Th2N2ClF [P4/nmm] by DFT-r2SCAN => magnetic moment 0.0 μB/atom
SrZrO3 [R-3c] by DFT-r2SCAN => magnetic moment 0.0 μB/atom
GaSbO4 [P-421m] by DFT-r2SCAN => magnetic moment 0.0 μB/atom
MgAl [No. 129] by DFT-PBEsol => magnetic moment 0.0 μB/atom